Relaxed structures from a DFT study of Rh on Hf's site in HfZrO4 (Pc); polar orthorhombic phase, Hf and Zr in alternate (001) planes

They can include metastable forms, forms that only their symmetry keeps from distorting, and reference structures, such as a clean host or a free molecule. Many lattices were held, and may come from another functional. Learned potentials proposed many of the starting structures, and made any amorphous part.

A supercell with the defect (23 Hf, 96 O, 1 Rh and 24 Zr atoms, charge +1), relaxed in HSE06:
144
Lattice="-5.2731 -10.1022 5.0861 -5.25 5.0511 -10.1482 5.2808 -5.0511 -10.1641" pbc="T T T"
Zr -0.133 -1.182 -17.776
O -1.4 -4.878 -16.482
O -1.394 0.173 -16.514
O -0.704 -2.202 -15.97
Rh -5.019 -8.955 -15.175
Hf -2.451 -6.226 -15.214
Hf 0.195 -3.872 -15.223
Hf -2.431 -1.178 -15.232
O -1.181 -4.89 -13.97
O -3.809 -0.182 -13.965
O -1.17 0.173 -13.981
O -3.813 -5.231 -13.949
O -4.548 -7.94 -13.591
O -1.922 -7.242 -13.434
O -4.541 -2.865 -13.43
O 0.734 -2.865 -13.43
O -1.903 -2.187 -13.44
Zr -2.75 -8.932 -12.695
Zr -5.413 -6.221 -12.678
Zr -0.132 -6.237 -12.684
Zr -2.769 -3.858 -12.678
Zr 2.5 -3.848 -12.688
Zr -0.138 -1.184 -12.686
Zr -2.775 1.18 -12.697
O -4.024 -10.28 -11.434
O -1.404 -9.919 -11.406
O -4.038 -5.222 -11.404
O 1.27 -5.237 -11.417
O -1.39 -4.873 -11.41
O 3.952 -4.809 -11.386
O -4.033 -0.168 -11.405
O -1.405 0.183 -11.413
O -3.377 -7.872 -10.967
O -5.979 -7.262 -10.891
O -0.715 -7.254 -10.886
O 1.916 -2.856 -10.882
O -3.344 -2.845 -10.879
O -5.98 -2.196 -10.868
O -0.712 -2.202 -10.88
O -3.368 2.243 -10.917
Hf -2.442 -6.23 -10.153
Hf 2.839 -6.21 -10.158
Hf -2.428 -11.286 -10.14
Hf -5.067 -8.928 -10.15
Hf 0.196 -8.917 -10.134
Hf -5.072 -3.868 -10.138
Hf 0.194 -3.877 -10.148
Hf -2.439 -1.175 -10.144
Hf -5.076 1.18 -10.146
O -3.802 -10.275 -8.897
O -1.16 -9.944 -8.873
O -3.81 -5.226 -8.883
O 1.464 -5.217 -8.891
O -6.444 -4.877 -8.884
O -1.181 -4.88 -8.888
O 4.113 -4.815 -8.946
O -3.818 -0.167 -8.885
O -6.449 0.191 -8.877
O -1.185 0.182 -8.883
O -4.529 -7.92 -8.373
O 0.725 -7.915 -8.351
O -1.913 -7.259 -8.381
O -7.168 -7.247 -8.356
O 3.346 -7.19 -8.36
O 0.713 -2.86 -8.361
O -4.546 2.194 -8.36
O -1.899 -12.289 -8.339
O -4.554 -2.863 -8.345
O -7.191 -2.174 -8.345
O -1.92 -2.18 -8.35
Zr -0.112 -11.313 -7.591
Zr -2.761 -8.936 -7.593
Zr 2.493 -8.904 -7.609
Zr -5.407 -6.246 -7.61
Zr -0.151 -6.238 -7.609
Zr -2.782 -3.862 -7.601
Zr -8.046 -3.842 -7.594
Zr 2.476 -3.847 -7.602
Zr -5.419 -1.181 -7.6
Zr -0.153 -1.185 -7.6
Zr -2.784 1.182 -7.597
O -4.043 -10.288 -6.33
O 1.231 -10.279 -6.328
O -1.402 -10.008 -6.313
O -4.055 -5.231 -6.325
O 1.215 -5.232 -6.336
O -9.359 -5.143 -6.26
O -6.704 -4.899 -6.331
O -1.42 -4.883 -6.33
O -4.053 -0.179 -6.325
O -1.415 0.177 -6.325
O -3.35 -7.913 -5.805
O 1.912 -7.903 -5.803
O -5.983 -7.262 -5.791
O -0.737 -7.28 -5.822
O -8.697 -2.864 -5.799
O 1.907 -2.854 -5.799
O -3.372 -2.845 -5.793
O -6.044 -2.234 -5.816
O -0.734 -2.207 -5.798
O -3.35 2.198 -5.792
O -0.696 -12.396 -5.727
Hf -5.075 -8.939 -5.067
Hf 0.185 -8.925 -5.065
Hf -7.691 -6.252 -5.054
Hf -2.457 -6.233 -5.065
Hf -5.087 -3.874 -5.067
Hf 0.176 -3.879 -5.071
Hf -2.456 -1.175 -5.062
Hf -2.448 -11.317 -5.034
O -9.148 -5.212 -3.851
O -3.822 -10.284 -3.8
O -1.185 -9.923 -3.797
O -3.832 -5.23 -3.8
O -6.467 -4.874 -3.799
O -1.197 -4.875 -3.808
O -3.824 -0.169 -3.804
O -1.191 0.171 -3.799
O -4.563 -7.921 -3.27
O -7.21 -7.213 -3.261
O -1.925 -7.237 -3.276
O -4.562 -2.865 -3.279
O 0.701 -2.87 -3.282
O -1.929 -2.166 -3.251
O -1.932 -12.258 -3.226
Zr -2.788 -8.914 -2.521
Zr -5.41 -6.24 -2.516
Zr -0.154 -6.237 -2.527
Zr -2.792 -3.864 -2.518
Zr -0.165 -1.194 -2.525
O -1.408 -9.931 -1.259
O -1.417 -4.867 -1.251
O -4.049 -10.287 -1.226
O -4.052 -5.226 -1.24
O -3.359 -7.904 -0.722
O -5.991 -7.26 -0.722
O -3.357 -2.845 -0.713
O -0.736 -2.191 -0.727
Hf -2.452 -11.283 0.016
Hf -5.09 -8.926 0.018
Hf -2.46 -6.224 0.009
O -3.822 -10.3 1.327
O -3.823 -5.227 1.286
O -4.553 -7.915 1.778
